* t-Hf<sub>0.5</sub>Zr<sub>0.5</sub>O<sub>2</sub> (P42/nmc), coherent with the (011) plane of the polar phase at 0% biaxial strain, in its own most stable orientation, one SQS supercell (Hf<sub>16</sub>Zr<sub>16</sub>O<sub>64</sub>): HSE06 on r2SCAN+rVV10 geometries (remark: not checked against measurements) highest filled level relative to the polar Pca21 film's (aligned at the anions) -0.17 eV, lowest empty level relative to the polar Pca21 film's (aligned at the anions) 0.09 eV
* Hf<sub>0.5</sub>Zr<sub>0.5</sub>O<sub>2</sub> + 12.5 at.% Ti (cation basis), orthorhombic Pbca, antipolar, coherent with the (111) plane of the polar phase at +2% biaxial strain, in its own most stable orientation, one SQS supercell (Hf<sub>14</sub>Zr<sub>14</sub>Ti<sub>4</sub>O<sub>64</sub>): HSE06 on r2SCAN+rVV10 geometries (remark: not checked against measurements) highest filled level relative to the polar Pca21 film's (aligned at the anions) 0.02 eV, lowest empty level relative to the polar Pca21 film's (aligned at the anions) -0.18 eV